Calculated properties

crystal; case; theory; remark; result
dissociation of SiFI2* into SiFI* and I* on Si-terminated hexagonal MoSi2(10-11); -; harmonic transition-state theory on optB88-vdW//rev-vdW-DF2; "the same calculation in rev-vdW-DF2 missed its lab check on barriers; an adsorbate has partly split; the surface itself rearranges"; "log10(kf/s⁻¹) at 200 °C 10.8; log10(kf/s⁻¹) at 300 °C 11.1; log10(kf/s⁻¹) at 400 °C 11.3"
SiI3CH2CHCH2 dissociation into CH2CHCH2 and SiI3 on the Si-terminated (011) surface of IrSi (lattice axes b < a < c); -; harmonic transition-state theory on optB88-vdW//rev-vdW-DF2; the same calculation in rev-vdW-DF2 missed its lab check on barriers; "log10(kf/s⁻¹) at 200 °C 6.2; log10(kf/s⁻¹) at 300 °C 7.5; log10(kf/s⁻¹) at 400 °C 8.5; log₁₀(k_−1/s⁻¹), reverse step, per site with θ = 1 for each reacting adsorbate, T = 300 °C -5.4; log10 of the reaction probability per incident gas molecule at 300 °C -0.3"
CHCC(C)CHCHC* → CHCCCHCHC* + C* on Ir(211); -; harmonic transition-state theory on r2SCAN+rVV10//rev-vdW-DF2; "the same calculation in rev-vdW-DF2 missed its lab check on barriers; a much lower path may exist"; "log10(kf/s⁻¹) at 200 °C -3.8; log10(kf/s⁻¹) at 300 °C -0.9; log10(kf/s⁻¹) at 400 °C 1.2; log₁₀(k_−1/s⁻¹), reverse step, per site with θ = 1 for each reacting adsorbate, T = 300 °C -4.7"
reaction Ti(CH3NCH2)(N(CH3)2)2(Cp)* → Ti(N(CH3)2)2(Cp)* + CH3NCH2* on N/Ti-terminated TiN(100); -; harmonic transition-state theory on r2SCAN+rVV10//rev-vdW-DF2; the same calculation in rev-vdW-DF2 missed its lab check on barriers; "log10(kf/s⁻¹) at 200 °C -4.2; log10(kf/s⁻¹) at 300 °C -1.0; log10(kf/s⁻¹) at 400 °C 1.2; log₁₀(k_−1/s⁻¹), reverse step, per site with θ = 1 for each reacting adsorbate, T = 300 °C -2.0"
reaction Rh(acac)(CO)2* + O* → Rh(CO)2* + CH3C(O)2CHC(CH3)O* on Rh(111) precovered with 5.1 O per nm²; 1.57 nm² cell, acac: acetylacetonate; harmonic transition-state theory on r2SCAN+rVV10//rev-vdW-DF2; "the same calculation in rev-vdW-DF2 missed its lab check on clean surfaces' barriers; the barrier may be too low, as DFT didn't follow the whole path; DFT didn't follow the whole path; the slab's lower magnetic state isn't used; may be too fast, as any rise to the separated fragments isn't counted"; "200 °C forward rate constant per site at unit coverages, log10(k/s⁻¹) -4.4; 300 °C forward rate constant per site at unit coverages, log10(k/s⁻¹) -1.3; 400 °C forward rate constant per site at unit coverages, log10(k/s⁻¹) 0.9"
reaction Al(N(CH3)2)2(Cp)* → Al(N(CH3)2)(Cp)* + N(CH3)2* on Al-terminated RuAl(100); -; harmonic transition-state theory on r2SCAN+rVV10//rev-vdW-DF2; the same calculation in rev-vdW-DF2 missed its lab check on barriers; "log10(kf/s⁻¹) at 200 °C 3.5; log10(kf/s⁻¹) at 300 °C 5.3; log10(kf/s⁻¹) at 400 °C 6.5; log₁₀(k_−1/s⁻¹), reverse step, per site with θ = 1 for each reacting adsorbate, T = 300 °C 9.2; log10 of the reaction probability per incident gas molecule at 300 °C 0.0"
reaction tmm* → CH2C(CH)CH2* + H* on N-terminated ε-TaN(10-11); tmm: trimethylenemethane; harmonic transition-state theory on rev-vdW-DF2; this method missed its lab check on barriers; "log10(kf/s⁻¹) at 200 °C 4.7; log10(kf/s⁻¹) at 300 °C 6.1; log10(kf/s⁻¹) at 400 °C 7.1; log₁₀(k_−1/s⁻¹), reverse step, per site with θ = 1 for each reacting adsorbate, T = 300 °C 3.0"
reaction Mo(NH3)(Cp)* → Mo(Cp)* + NH3* on Mo/N-terminated β-Mo2N(001); -; harmonic transition-state theory on rev-vdW-DF2; this method missed its lab check on barriers; "log10(kf/s⁻¹) at 200 °C 12.5; log10(kf/s⁻¹) at 300 °C 12.7; log10(kf/s⁻¹) at 400 °C 12.8"
reaction of adsorbed Si2H6 with adsorbed F to form adsorbed SiH3SiH2 and adsorbed HF on the (110) surface of CsCl-structured RuSi terminated by both Ru and Si; -; harmonic transition-state theory on RPBE//rev-vdW-DF2; an adsorbate has partly split; "200 °C forward rate constant per site at unit coverages, log10(k/s⁻¹) -1.8; 300 °C forward rate constant per site at unit coverages, log10(k/s⁻¹) 0.9; 400 °C forward rate constant per site at unit coverages, log10(k/s⁻¹) 2.7"
the reaction Al(C2H5)(hfac)* → Al(hfac)* + C2H5* on Al-terminated θ-CuAl2(001); hfac: hexafluoroacetylacetonate; harmonic transition-state theory on r2SCAN+rVV10//rev-vdW-DF2; the same calculation in rev-vdW-DF2 missed its lab check on barriers; "log10(kf/s⁻¹) at 200 °C -0.7; log10(kf/s⁻¹) at 300 °C 1.6; log10(kf/s⁻¹) at 400 °C 3.3; log₁₀(k_−1/s⁻¹), reverse step, per site with θ = 1 for each reacting adsorbate, T = 300 °C 8.6"
decomposition of adsorbed Al(N(CH3)2)2I to adsorbed Al(N(CH3)2)I and adsorbed N(CH3)2 on the Al-terminated (110) surface of γ-TiAl; -; harmonic transition-state theory on r2SCAN+rVV10//rev-vdW-DF2; "the same calculation in rev-vdW-DF2 missed its lab check on barriers; the slab's lower magnetic state isn't used"; "log10(kf/s⁻¹) at 200 °C 4.5; log10(kf/s⁻¹) at 300 °C 6.1; log10(kf/s⁻¹) at 400 °C 7.1; log₁₀(k_−1/s⁻¹), reverse step, per site with θ = 1 for each reacting adsorbate, T = 300 °C 5.8; log10 of the reaction probability per incident gas molecule at 300 °C 0.0"
splitting of chemisorbed AlClF into adsorbed AlCl and a fluorine adatom on Al-terminated Al3Ta(110); -; harmonic transition-state theory on rev-vdW-DF2; this method missed its lab check on barriers; "log10(kf/s⁻¹) at 200 °C 6.2; log10(kf/s⁻¹) at 300 °C 7.4; log10(kf/s⁻¹) at 400 °C 8.2; log₁₀(k_−1/s⁻¹), reverse step, per site with θ = 1 for each reacting adsorbate, T = 300 °C 13.0"
conversion of surface-bound Al(CH3)3 and MoBr4 into surface-bound Al(CH3)3Br and MoBr3 on Mo(110); -; harmonic transition-state theory on r2SCAN+rVV10//rev-vdW-DF2; "the same calculation in rev-vdW-DF2 missed its lab check on barriers; close to its periodic image, so may depend on the cell's size; only an estimate, as no saddle converged; a reactant or product has no intact minimum"; "200 °C forward rate constant per site at unit coverages, log10(k/s⁻¹) 9.3; 300 °C forward rate constant per site at unit coverages, log10(k/s⁻¹) 9.9; 400 °C forward rate constant per site at unit coverages, log10(k/s⁻¹) 10.4"
dissociation of adsorbed SiHF3 into adsorbed SiHF2 and F on Ru(0001); -; harmonic transition-state theory on RPBE//rev-vdW-DF2; "the path may rise further; it probably has a faster way to split; only an estimate, as no saddle converged; the reactant is unbound in this method, so this means little"; "log10(kf/s⁻¹) at 200 °C -0.4; log10(kf/s⁻¹) at 300 °C 1.7; log10(kf/s⁻¹) at 400 °C 3.2"
conversion of the ring species cyclo[CH2CH2CH2CH2CH2]* to cyclo[CH2CH2CH2CH2CH]* with release of H* onto Hf/N-terminated HfN(100); -; harmonic transition-state theory on RPBE//rev-vdW-DF2; "the program warned about an electronic state; the reactant is unbound in this method, so this means little"; "log10(kf/s⁻¹) at 200 °C -1.0; log10(kf/s⁻¹) at 300 °C 1.3; log10(kf/s⁻¹) at 400 °C 2.9"
CH2CHCH2* → CH2CHCH* + H* step on the Ni-terminated δ-Ni2Si(100) slab (axes b < a < c); -; harmonic transition-state theory on rev-vdW-DF2; this method missed its lab check on barriers; "log10(kf/s⁻¹) at 200 °C 4.4; log10(kf/s⁻¹) at 300 °C 5.9; log10(kf/s⁻¹) at 400 °C 7.0; log₁₀(k_−1/s⁻¹), reverse step, per site with θ = 1 for each reacting adsorbate, T = 300 °C 11.0"
the reaction HCOOH* → CHOH* + O* on W(110); -; harmonic transition-state theory on rev-vdW-DF2; this method missed its lab check on barriers; "log10(kf/s⁻¹) at 200 °C 9.8; log10(kf/s⁻¹) at 300 °C 10.4; log10(kf/s⁻¹) at 400 °C 10.8; log₁₀(k_−1/s⁻¹), reverse step, per site with θ = 1 for each reacting adsorbate, T = 300 °C -1.7; log10 of the reaction probability per incident gas molecule at 300 °C 0.0"
dissociation of SiCl2OC(CH3)(CHC(CH3)(O))* into SiClOC(CH3)(CHC(CH3)(O))* and Cl* on Si-terminated RhSi(011) (MnP structure, b < a < c setting); -; harmonic transition-state theory on optB88-vdW//rev-vdW-DF2; the same calculation in rev-vdW-DF2 missed its lab check on barriers; "log10(kf/s⁻¹) at 200 °C 10.9; log10(kf/s⁻¹) at 300 °C 11.3; log10(kf/s⁻¹) at 400 °C 11.5; log₁₀(k_−1/s⁻¹), reverse step, per site with θ = 1 for each reacting adsorbate, T = 300 °C 5.5"
splitting of chemisorbed SiF4 into adsorbed SiF3 and a fluorine adatom on Si-terminated NiSi2(111); -; harmonic transition-state theory on rev-vdW-DF2; this method missed its lab check on barriers; "log10(kf/s⁻¹) at 200 °C 1.6; log10(kf/s⁻¹) at 300 °C 3.4; log10(kf/s⁻¹) at 400 °C 4.6; log₁₀(k_−1/s⁻¹), reverse step, per site with θ = 1 for each reacting adsorbate, T = 300 °C -1.3; log10 of the reaction probability per incident gas molecule at 300 °C -10.0"
reaction TiCpCl3* + SiCl3* → TiCpCl2* + SiCl4* on Si-terminated TiSi(210) (axes b < c < a); -; harmonic transition-state theory on RPBE//rev-vdW-DF2; -; "200 °C forward rate constant per site at unit coverages, log10(k/s⁻¹) 1.3; 300 °C forward rate constant per site at unit coverages, log10(k/s⁻¹) 3.3; 400 °C forward rate constant per site at unit coverages, log10(k/s⁻¹) 4.6; log₁₀(k_−1/s⁻¹), reverse step, per site with θ = 1 for each reacting adsorbate, T = 300 °C 9.2"
elementary step SiH2OC(CH3)(CHC(CH3)(O))* → SiHOC(CH3)(CHC(CH3)(O))* + H* over the Cu(111) slab; -; harmonic transition-state theory on RPBE//rev-vdW-DF2; -; "log10(kf/s⁻¹) at 200 °C 10.1; log10(kf/s⁻¹) at 300 °C 10.6; log10(kf/s⁻¹) at 400 °C 11.0; log₁₀(k_−1/s⁻¹), reverse step, per site with θ = 1 for each reacting adsorbate, T = 300 °C 10.6"
the reaction TiI4* → TiI3* + I* on Si/Ti-terminated C54-TiSi2(131) (axes a < b < c); -; harmonic transition-state theory on RPBE//rev-vdW-DF2; "the saddle has no imaginary mode on a rigid slab; it probably has a faster way to split"; "log10(kf/s⁻¹) at 200 °C 12.6; log10(kf/s⁻¹) at 300 °C 12.6; log10(kf/s⁻¹) at 400 °C 12.6; log₁₀(k_−1/s⁻¹), reverse step, per site with θ = 1 for each reacting adsorbate, T = 300 °C 4.8; log10 of the reaction probability per incident gas molecule at 300 °C 0.0"
splitting of surface-bound SiHCl3 into surface-bound SiCl3 and H on the Ni/Si-terminated (111) face of NiSi already carrying 2.6 adsorbed silicon atoms per square nanometer; 1.16 nm² cell; harmonic transition-state theory on rev-vdW-DF2; "this method missed its lab check on clean surfaces' barriers; may be too fast, as any rise to the separated fragments isn't counted"; "log10(kf/s⁻¹) at 200 °C 7.6; log10(kf/s⁻¹) at 300 °C 8.3; log10(kf/s⁻¹) at 400 °C 8.8; log10 of the reaction probability per incident gas molecule at 300 °C -4.5"
splitting of chemisorbed MoF4 into adsorbed MoF3 and a fluorine adatom on Si-terminated Mo3Si(110); -; harmonic transition-state theory on optB88-vdW//rev-vdW-DF2; "the same calculation in rev-vdW-DF2 missed its lab check on barriers; a bond is so stretched that an adsorbate may be little more than its pieces"; "log10(kf/s⁻¹) at 200 °C 11.2; log10(kf/s⁻¹) at 300 °C 11.4; log10(kf/s⁻¹) at 400 °C 11.6"
reaction PtCl2(CO)2* + Si* → PtCl(CO)2* + SiCl* on Si-terminated PtSi(011) (axes b < a < c); -; harmonic transition-state theory on RPBE//rev-vdW-DF2; "a pose with a barely broken bond is lower; the saddle has no imaginary mode on a rigid slab"; "200 °C forward rate constant per site at unit coverages, log10(k/s⁻¹) 7.6; 300 °C forward rate constant per site at unit coverages, log10(k/s⁻¹) 8.1; 400 °C forward rate constant per site at unit coverages, log10(k/s⁻¹) 8.5"
splitting of chemisorbed SiClF3 into adsorbed SiF3 and a chlorine adatom on Si-terminated CoSi2(111); -; harmonic transition-state theory on RPBE//rev-vdW-DF2; the reactant is unbound in this method, so this means little; "log10(kf/s⁻¹) at 200 °C -1.5; log10(kf/s⁻¹) at 300 °C 0.9; log10(kf/s⁻¹) at 400 °C 2.6"
the reaction Co(acac)3* + H* → Co(acac)2* + Hacac* on Co/Si-terminated CoSi(100); Hacac: acetylacetone (enol), acac: acetylacetonate; harmonic transition-state theory on r2SCAN+rVV10//rev-vdW-DF2; "the same calculation in rev-vdW-DF2 missed its lab check on barriers; the energy of spin polarization is rev-vdW-DF2's; the saddle is only one stage's, and another may be higher; DFT didn't follow the whole path; the slab's lower magnetic state isn't used"; "200 °C forward rate constant per site at unit coverages, log10(k/s⁻¹) 2.2; 300 °C forward rate constant per site at unit coverages, log10(k/s⁻¹) 4.2; 400 °C forward rate constant per site at unit coverages, log10(k/s⁻¹) 5.5; log₁₀(k_−1/s⁻¹), reverse step, per site with θ = 1 for each reacting adsorbate, T = 300 °C -5.0"
dissociation of adsorbed CHCCHC into adsorbed CCHCC and H on Co(0001); -; harmonic transition-state theory on RPBE//rev-vdW-DF2; -; "log10(kf/s⁻¹) at 200 °C 1.4; log10(kf/s⁻¹) at 300 °C 3.6; log10(kf/s⁻¹) at 400 °C 5.1; log₁₀(k_−1/s⁻¹), reverse step, per site with θ = 1 for each reacting adsorbate, T = 300 °C 6.3"